Q: What does hybrid DFT (HSE06) give for the scandium boride Sc3B4 (Immm, orthorhombic)?
A: The density of states within about 0.2 eV of the Fermi level is 0.343 states/eV per atom.

Q: What does HSEsol+SOC give for intermetallic AlNiCu4 (P4/mmm, tetragonal)?
A: The density of states within about 0.2 eV of the Fermi level is 0.267 states/eV per atom.

Q: What does DFT (LDA) give for ThSi2-type YSi2 ([100] axis strained uniaxially by -1.5%)?
A: The density of states within about 0.2 eV of the Fermi level is 0.418 states/eV per atom.

Q: What does hybrid DFT (HSE06) give for intermetallic Ta2Ni2Ga (Cmmm, orthorhombic)?
A: The density of states within about 0.2 eV of the Fermi level is 0.455 states/eV per atom.